Formula, Space group, System, Functional, Remark, Result
AsAuLa2, "Cmcm, #63", -, r2SCAN+rVV10, -, main component Vzz of the EFG tensor at Au -29.4 ×10²¹ V/m²; gold electric field gradient (EFG) asymmetry parameter 0.70; absolute value of eQV_zz/h at the gold nucleus 389 MHz; highest nuclear quadrupole resonance frequency of gold 210 MHz
IrLaNiPSn, "P4/nmm, #129", Ir-193 Mossbauer data, r2SCAN, -, Mössbauer quadrupole splitting of iridium 0.09 mm/s; main component Vzz of the EFG tensor at Ir 0.60 ×10²¹ V/m²; iridium electric field gradient (EFG) asymmetry parameter 0.00
YZrRuIr, P4mm, -, r2SCAN, -, absolute value of eQV_zz/h at the iridium nucleus 186 MHz; highest nuclear quadrupole resonance frequency of iridium 93.0 MHz
AlBaGeH, "P3m1, #156", calculated at 600 K, r2SCAN, -, "anharmonic linewidth/frequency (heat-capacity-weighted, %) 2.6"
O9V2Zn4, "P21, #4", Zn_i center, r2SCAN with HSE06 band edges, -, charge-state transition level (+/0) under the CBM 0.88 eV
WO3, P-421m, "Sb on W's site, in the growth that favours it most", r2SCAN with HSE06 band edges, "The perfect crystal gains by a distortion that a defect or a carrier set off in another calculation, so it is probably unstable at 0 K, and these numbers are for the undistorted form", midgap formation energy 1.56 eV
Au2Cu3Pt, "Cmmm, #65", -, r2SCAN, -, main component Vzz of the EFG tensor at Pt 9.00 ×10²¹ V/m²; platinum electric field gradient (EFG) asymmetry parameter 0.08
LiLa4CuO8, Cmmm, holes, HSE06 + spin-orbit coupling, -, thermopower at 600 K for a doping level of 1e+18 cm⁻³ 747 μV K⁻¹; thermopower at 600 K for a doping level of 1e+19 cm⁻³ 549 μV K⁻¹; thermopower at 600 K for a doping level of 1e+20 cm⁻³ 351 μV K⁻¹; thermopower at 600 K for a doping level of 1e+21 cm⁻³ 161 μV K⁻¹
AgIrS2, "P2/c, #13", -, r2SCAN, -, main component Vzz of the EFG tensor at Ir 13.4 ×10²¹ V/m²; iridium electric field gradient (EFG) asymmetry parameter 0.16; absolute value of eQV_zz/h at the iridium nucleus 264 MHz; highest nuclear quadrupole resonance frequency of iridium 132 MHz
AgCuNa4P2, "C2/m, #12", -, r2SCAN shifted to the HSE06 gap, -, computed energy difference ΔE (absorption onset minus band gap) 0.29 eV; direct contribution to the absorption coefficient at 589 nm 34 per μm
Lu6IrO12, R-3, -, r2SCAN, -, main component Vzz of the EFG tensor at Ir 8.30 ×10²¹ V/m²; iridium electric field gradient (EFG) asymmetry parameter 0.01
magnetoplumbite-type strontium hexagallate, -, mobile holes (h⁺), r2SCAN + spin-orbit coupling, -, thermopower at 900 K for a doping level of 1e+18 cm⁻³ 777 μV K⁻¹; thermopower at 900 K for a doping level of 1e+19 cm⁻³ 579 μV K⁻¹; thermopower at 900 K for a doping level of 1e+20 cm⁻³ 381 μV K⁻¹; thermopower at 900 K for a doping level of 1e+21 cm⁻³ 189 μV K⁻¹
Sc5Au2In4, Pbam, 197Au Mössbauer spectrum, r2SCAN, -, Mössbauer quadrupole splitting of gold 1.62 mm/s; main component Vzz of the EFG tensor at Au 15.2 ×10²¹ V/m²; gold electric field gradient (EFG) asymmetry parameter 0.21
As2Ca3P, "P-62m, #189", -, r2SCAN+rVV10 shifted to the HSE06 gap, -, direct contribution to the absorption coefficient at 589 nm 4.0 per μm
AlAu2BaMg, "I-4m2, #119", -, r2SCAN, -, main component Vzz of the EFG tensor at Au 18.0 ×10²¹ V/m²; gold electric field gradient (EFG) asymmetry parameter 0.31; absolute value of eQV_zz/h at the gold nucleus 238 MHz; highest nuclear quadrupole resonance frequency of gold 121 MHz
Ru2Si, "Pnma, #62", "neutral V_Si center, Si-rich limit", r2SCAN, -, unrelaxed defect formation energy 4.15 eV
AuPb3, I-42m, -, r2SCAN, -, main component Vzz of the EFG tensor at Au 7.24 ×10²¹ V/m²; gold electric field gradient (EFG) asymmetry parameter 0.93; absolute value of eQV_zz/h at the gold nucleus 95.7 MHz; highest nuclear quadrupole resonance frequency of gold 54.3 MHz
AuCa2Na3O6, "C2/m, #12", -, r2SCAN, -, main component Vzz of the EFG tensor at Au -2.83 ×10²¹ V/m²; gold electric field gradient (EFG) asymmetry parameter 0.23
Tl3SbS3, R3m, -, r2SCAN+rVV10, -, "rms displacement of Tl along c at 298 K 0.204 angstrom; root mean square atomic displacement (Tl, ⊥ c, 298 K) 0.161 angstrom; rms displacement of Sb along c at 298 K 0.117 angstrom; root mean square atomic displacement (Sb, ⊥ c, 298 K) 0.131 angstrom; rms displacement of S along c at 298 K 0.185 angstrom; root mean square atomic displacement (S, ⊥ c, 298 K) 0.138 angstrom"
Sc2Au2Sn, P4/mbm, 197Au Mössbauer spectrum, r2SCAN, -, Mössbauer quadrupole splitting of gold -1.39 mm/s; main component Vzz of the EFG tensor at Au -13.1 ×10²¹ V/m²; gold electric field gradient (EFG) asymmetry parameter 0.02
LiSr8, "I4/mmm, #139", -, r2SCAN, -, magnetic moment 0.00 Bohr magnetons per atom
AuKPuSe3, "Cmcm, #63", -, r2SCAN+rVV10, -, absolute value of eQV_zz/h at the gold nucleus 165 MHz; highest nuclear quadrupole resonance frequency of gold 83.4 MHz
ordered SrTe0.8S0.2, "I4/mmm, #139", -, HSE06 + spin-orbit coupling, -, intrinsic σ/τ at 900 K 9e-06 ×10¹⁸ per Ω m s
Cl6CrIn2K, "P21/c, #14", -, r2SCAN+U+rVV10 shifted to the HSE06 gap, -, photon energy hν at the 10 per micron onset of direct absorption 3.96 eV